Formula, Space group, expt., Theory, Formation enthalpy [eV/atom]
RbPb2O4, "P2/m, #10", -, r2SCAN meta-GGA, -1.12
Cu2MnP2O7, C2/c, -, r2SCAN+U, -1.89
Na2BeP, "P4/nmm, #129", -, r2SCAN meta-GGA, -0.36
NH4Br, "P4/nmm, #129", "NH4Br (solid, Pm-3m): formation enthalpy = -270.8 kJ/mol, or -0.4678 eV/atom (298 K)", DFT (PBE), -0.54
ZrPtZn2, "Fm-3m, #225", -, r2SCAN meta-GGA, -0.59
KIF6, "Cmcm, #63", -, DFT (PBE), -1.94
LuAsO4, I41/a, -, r2SCAN+rVV10, -2.65
OH2Cl, Cm, -, r2SCAN+D4, -0.77